compound  symmetry  system  theory  remark  result
rutile GeO2  P42/mnm  Mn on Ge's site, in its lowest form at each charge  DD-r2SCAN  the supercell may bias an open shell's anisotropy; not checked against measurements  minimum eigenvalue of the elastic dipole tensor P(q = -1), electron chemical potential at the VBM (positive for a defect that expands the host) 4.0 eV; middle of the three eigenvalues of the elastic dipole P, charge state q = -1, Fermi level pinned at the VBM, P > 0 for expansion 6.8 eV; largest eigenvalue of the defect force-dipole tensor at charge -1, with the Fermi level at the valence band edge (positive when the defect expands the lattice) 16.6 eV
the aqueous conversion of [Cu(OH)(H2O)5]⁺ (octahedral, doublet) to [Cu(OH)(H2O)3]⁺ (square planar, doublet)  -  balanced by liquid water  LC-ωPBE-D3(BJ)/SMD//B3LYP-D4 with no outer waters  not checked against measurements  Gibbs energy change under standard-state conditions at 25 °C 2.7 kJ mol⁻¹
clean Mo(110)  -  reaction [C5H7O2]* + MoCl5 → Cl* + [C5H7O2]MoCl4* at a full inhibitor layer of acetylacetone (enol) (bound by Hacac → C5H7O2* + ½ H2; 3.3 per nm²), surface cell area 1.54 nm²  rev-vdW-DF2//r2SCAN+rVV10  not checked against measurements; from a constrained structure, not a true saddle  TS energy relative to separated reactants -0.08 eV
freestanding (110)-oriented ZrO<sub>2</sub> thin film 8 cation layers thick, cut from the ferroelectric orthorhombic Pca2_1 phase  -  bulk P ∥ c, 1×2 cell, adsorbate-free  r2SCAN+rVV10  the same calculation in HSE06 missed its lab check; the k-mesh can miss a band edge  ionization energy from the bulk VBM averaged over both surfaces 6.11 eV
a-InGaZnO<sub>4</sub> (cooling rate 270 K/ps)  -  O atom (bonded to 1 In, 1 Ga and 1 Zn; 3.91 Å from the defect) at interstitial H (charge +1; as a hydroxyl; nearest metals Ga at 2.5 Å, In at 2.7 Å, Zn at 3.0 Å, In at 3.2 Å and Ga at 3.6 Å)  DFT (r2SCAN)  not checked against measurements; a learned potential made the glass; without the cell's charged background, about 0.2 eV higher per unit of positive charge; with the core hole its sign may differ  O 1s binding energy shift in the initial-state approximation, relative to the O mean in the pristine film -0.27 eV; initial-state O 1s core-level shift (CLS) from the same atom's binding energy in the pristine structure -0.18 eV
CH<sub>3</sub>N(CH<sub>2</sub>)CH<sub>2</sub>C(CH<sub>3</sub>)(O)O* fragmentation step giving CH<sub>3</sub>N(CH<sub>2</sub>)CH<sub>2</sub>* + CH<sub>3</sub>C(O)O* on an Cu(111) slab  -  -  rev-vdW-DF2  -  r‡(C–C), breaking bond 2.05 Å; rigid-slab imaginary frequency at the first-order saddle point, given as a positive number 423 cm⁻¹; net atomic Bader charges summed over the adsorbate in the transition state -0.66 e; zero-point vibrational energy correction to the forward reaction barrier -0.05 eV
C2H6 adsorbed on α-cristobalite SiO2(101) with 2.4 OSiMe3 and 2.4 OH per nm²  -  coverage 0.61 per nm², intact  r2SCAN+rVV10  one of several forms of this termination  minimum non-bonding H···H separation, adsorbate to surface 2.27 Å; largest adsorption-induced change in C-H bond length 0.002 Å; largest Δr(C–C) upon adsorption 0.000 Å
gas-phase dissociation PH2(OMe) → PH2 + OCH3  -  -  ωB97M-V//ωB97X-D3(BJ)  not checked against measurements  BDE at 0 K 3.37 eV
one Ca atom on free-standing monolayer 1H-WSe2 with one W vacancy  -  -  HSE06+rVV10 on r2SCAN+rVV10 geometries  not checked against measurements; a trap on the path costs more to leave; from below, a trap on the path costs more to leave; assumes that the spin changes freely; leaving the opening costs more  crossing barrier from the upper face to the lower face, with the landed adatom as initial state 0.33 eV; ΔE‡ for upward passage through the sheet, relative to the landing site on the lower face 0.33 eV
Co(0001) with 1 ML of H in fcc hollow sites  -  reaction SiMe3(NMe2) → SiMe3* + NMe2* (with further changes of bonds; SiMe3(NMe2) = (dimethylamino)trimethylsilane), 0.84 nm² surface unit cell, gas-phase pressure of 10 Pa  transition-state theory on rev-vdW-DF2//r2SCAN+rVV10  this method missed its lab check on sticking probabilities; a product has no bond to the surface, and might desorb; another reaction may be faster; other bonds change too; the product can fall back, so it assumes a further step that takes 1 s; with estimated vibrations  base-10 logarithm of the per-site net rate in s⁻¹ at 150 °C, assuming no competing reactions -30.7; base-10 logarithm of the per-site net rate in s⁻¹ at 250 °C, assuming no competing reactions -27.4; base-10 logarithm of the per-site net rate in s⁻¹ at 350 °C, assuming no competing reactions -25.1; base-10 logarithm of the per-site net rate in s⁻¹ at 450 °C, assuming no competing reactions -23.4
the gas-phase protolysis Ru(C2H5)Cp(CO)2 + H2O2 → Ru(OOH)Cp(CO)2 + C2H6  -  -  ωB97M-V//ωB97X-D3(BJ)  this method missed its lab check on activation energies  enthalpic barrier at 298 K from infinitely separated reactants along the singlet reaction path 192.4 kJ mol⁻¹
fcc Rh(111) with one surface Rh vacancy per cell  -  100 Å² surface cell  DFT (r2SCAN)  not checked against measurements  k∥-conserving fraction of electron reflection 0.63; interband share of electron reflection 0.37
scandium-doped Hf<sub>0.5</sub>Zr<sub>0.5</sub>O<sub>2</sub>, monoclinic P21/c polymorph, 18.8% cation-site substitution, 4.69% of O sites vacant as compensation  -  fully relaxed, single Hf<sub>13</sub>Zr<sub>13</sub>Sc<sub>6</sub>O<sub>61</sub> SQS  hybrid DFT (HSE06)  not checked against measurements  average high-frequency dielectric constant ε<sub>∞</sub> 4.26
Ir lattice-matched in-plane to an V(110) substrate  -  3 monolayers  r2SCAN+rVV10  the slab's magnetism may be an artefact  electronic work function (EWF) 5.62 eV; min. distance, first deposited layer to substrate vanadium atoms 2.55 Å; average Bader charge of the first-layer atoms -0.48 e; abs(μ<sub>spin</sub>) per atom (Hirshfeld, top layer) 0.12 μB; surface-layer d-band centre with respect to the Fermi level -2.37 eV
aqueous cleavage of the Si-N bond of SiCl(OH)2-NHSiH3 (a cluster model of nitride with leftover Cl) by water  -  +3 explicit H2O, pure H2O, associative  PBE0-D3(BJ)/SMD//B3LYP-D4  this method missed its lab check; the change with temperature is unreliable; ωB97M-V's Si-N barriers are far below those from measured etch rates  log10(k<sub>Eyring</sub>/s⁻¹) per bond at 80 °C in pure water 3.4; log10(k<sub>Eyring</sub>/s⁻¹) per bond at 160 °C in pure water 3.4
H_i defect in amorphous In-Ga-Zn oxide, cation ratio In:Ga:Zn = 1:4:1  -  charge +1, H bonded to an O whose Ga neighbours lie at 1.87 and 1.98 Å, next O at 2.33 Å from the H  DFT (r2SCAN)  a learned potential made the glass; this method's wavenumbers just missed their lab check  harmonic ν(O-H) 3770 cm⁻¹; length of the O–H bond 0.964 Å; H Bader charge 0.59 e